CaSc2Zn9 [C2/m] was studied in DFT (PBEsol), where its near-Fermi-level density of states (DOS, window half-width ≈ 0.4 eV) equals 0.581 states/eV per atom, its G_Hill equals 49.00 GPa, its Hill Young's modulus EH equals 122.9 GPa, its Voigt-Reuss-Hill Poisson ratio ν_VRH equals 0.254, its longitudinal sound speed in the polycrystalline material equals 4.954 km/s and its polycrystalline transverse sound velocity equals 2.844 km/s.
A Co_Rh center in V3RhAu [I4mm] (substituted fraction x = 1/5) was studied in DFT (PBEsol), where its substitutional energy equals 0.62 eV.
Within SevenNet-0 (machine-learned potential), a Pd_Ru center (next to 8 Ru and 4 Ti) in TiTaRu6 [P4/mmm] (substituted fraction x = 1/24) is found to have a substitutional energy of -0.41 eV.
Within r2SCAN+D3(BJ), In2GaBP4 [Pmm2] (remark: doubtful: it includes the strain energy of another functional's geometry) is found to have an enthalpy of mixing ΔH_mix from the Pmm2 end members Ga3BP4 and In3BP4 of 38.23 meV atom⁻¹.
Within HSE06 hybrid DFT, YScCu [P4/nmm] is found to have a calculated bandgap energy of 0.00 eV.
Within HSE06 hybrid DFT, MgZnSe2(010) [Pmc21] (7.1 Å thick) is found to have a calculated bandgap energy of 3.32 eV.
Pb2CdSTe2(10-10) [P-3m1] (11.3 Å thick) was studied in vdW-DF-cx, where its EA equals 4.24 eV.
Within PBEsol+SOC, Pb substituting for Al in Fe5Al3 [Im-3m] (1 in 12) is found to have a near-Fermi-level density of states (DOS, window half-width ≈ 0.4 eV) of 1.045 states/eV per atom, a cell spin magnetic moment of 17.2 μ_B, a largest on-site spin moment of 2.238 μ_B and a maximum magnitude of the site-projected orbital moment of 0.050 μ_B.
A Ca_Sr center in SrNiSn3 [I4mm] (substituted fraction x = 1/5) was studied in r2SCAN meta-GGA, where its substitutional energy equals 0.40 eV.
Within r2SCAN meta-GGA, a Cd_In center in Ag6InAl [R-3] (substituted fraction x = 1/4) is found to have a substitutional energy of 0.09 eV.
Within HSE06 hybrid DFT, Mg2InSbN4 [Pmn21] is found to have a calculated widest gap in the density of states around EF of 2.289 eV and a calculated occupied-unoccupied gap of 2.289 eV.
Within PET-MAD-S 1.6 (machine-learned potential), Ti6CuGa2 [P-62m] is found to have a bulk modulus B0 of 113 GPa.